We ran RPBE + transition-state theory with a kT/h prefactor on a near-interface Si dangling bond with three Si back-bonds at Al2O3/Si(001) (0.9 Å into the Si from interface 1, the upper (001) face of Si against Al2O3, total charge 0, reaction: Si• + H2O → Si-OH + H) (remark: one path at one site in one model; the bonds that change differ from those named; the released atom ends up bonded, not free; not checked against measurements) and found that its log10(k_reverse [s⁻¹]) at 125 °C, incl. ZPE is -5.8 and its log10(k_reverse [s⁻¹]) at 400 °C, incl. ZPE is 2.1.